Calculated properties

Crystal	Symmetry	System	experimental value	Functional	Remark	Valence band maximum below the vacuum level [eV]
Ga3AlSe2S2	-	two-dimensional crystal	-	PBE+D3(BJ)	doubtful	5.73
OsMg2H6	Fm-3m, #225	(111) surface plane, 3.8 Å thin film	-	DFT-PBEsol	-	5.30
BiSbSe2Te	-	two-dimensional crystal	-	HSE06@PBE	-	5.76
WMo2S6	Cm	sheet, 2 layers	-	PBE+D3(BJ)	doubtful	5.36
CdI2-type hafnium(IV) sulfide	-	two-dimensional crystal, 1-layer	-	optB88-vdW	-	6.74
SbAsO4	-	two-dimensional crystal	-	HSE06@PBE	-	7.53
zinc-blende GaN	F-43m	(110) surface, 11.3 Å film	GaN (P63mc): ionisation energy = 7.5 eV (p-type; sum of electron affinity and band gap)	BLYP	-	5.59
ZnHgCdSe3	P3m1, #156	(11-20) surface plane, 6.4 Å thin film	-	DFT-HSE06	-	6.15
B2NP	R3m, #160	(11-20) surface plane, 8.7 Å thin film	-	DFT-r2SCAN	-	5.01
In4Te2SeS	-	two-dimensional crystal	-	LAK	-	5.90
Ge2Al2Se5	P-3m1, #164	two-dimensional crystal, 1-layer	-	DFT (LDA)	-	5.60
Al2NP	P3m1	(11-20) surface, 7.0 Å film	-	DFT-HSE06	-	5.81
Pb2TeSe	Pmc21	(110) surface, 12.9 Å film	-	DFT-PBEsol	-	4.56
alpha-quartz silicon(IV) oxide	-	(0001) surface plane, 5.5 Å thin film	SiO2 (amorphous): ionisation energy = 9.4 eV	DFT-PBEsol	-	8.45
nitrate of potash-III	-	(11-20) surface plane, 5.5 Å thin film	-	DFT-PBE	-	6.03
Ge3Bi3SbAs2Se12	-	two-dimensional crystal	-	DFT-PBEsol	doubtful	4.90
Sn2F3I	Cmcm	(110) surface, 4.1 Å film	-	HSE06@PBE	-	6.12
rutile HfO2	P42/mnm	(100) surface, 12.1 Å film	-	DFT-PBE	-	7.71
BiSbN2F2	C2/c, #15	two-dimensional crystal, 1-layer	-	DFT (LDA)	-	6.75
Sc4YN5	C2/m, #12	(100) surface plane, 9.4 Å thin film	-	DFT-PBE	-	3.77
InScYN3	Imm2, #44	(010) surface plane, 4.7 Å thin film	-	DFT-r2SCAN	-	3.90
wurtzite aluminium antimonide	-	(10-10) surface plane, 7.5 Å thin film	AlSb (F-43m): ionisation energy = 5.2 eV	SCAN	-	5.09
ferroelectric lithium metaniobate	R3c, #161	(11-20) surface plane, 10.3 Å thin film	-	DFT-r2SCAN	-	7.27
RbCsCl2	P-3m1, #164	(10-10) surface plane, 12.0 Å thin film	-	DFT-PBE	-	6.24
LiBeAs	P4/nmm	(100) surface, 9.4 Å film	-	DFT (LDA)	-	4.44
InGaN2	P3m1	(11-20) surface, 10.1 Å film	-	r2SCAN+D4	-	5.54
Pt2PdCs2Se4	Fmmm, #69	(110) surface plane, 5.7 Å thin film	-	DFT-PBEsol	doubtful: the cells may differ in a second way, such as a distortion that only some of them made, so their differences needn't come from the stated change	3.54
2H-SiGe	-	(11-20) surface plane, 11.9 Å thick hydrogen-passivated film	-	DFT-HSE06	-	4.89
SnNaP	P63mc, #186	(11-20) surface plane, 3.9 Å thin film	-	PBE0@PBE	-	4.53
rocksalt barium monosulfide	-	(110) surface plane, 6.8 Å thin film	BaS (cubic, Fm-3m): ionisation energy = 4.9 eV (298 K, photoelectric threshold)	PBEsol+D3(BJ)	-	3.50
Pt4Te3SSe4	-	two-dimensional crystal	-	DFT-HSE06	doubtful	5.45
beryllium dichloride	P-3m1, #164	two-dimensional crystal, 2 layers thick	-	PBE+D3(BJ)	-	7.57